Computed values

r2SCAN gives Cd-doped Ge (Fd-3m, 3.4×10²⁰ cm⁻³, 0.781 at.% substitutional Cd) (periodically repeated neutral dopants, lattice constants fixed at the undoped r2SCAN values) (remark: not checked against measurements) a theoretical ΔE$_g$ from dopant-induced strain only of -0.012 eV.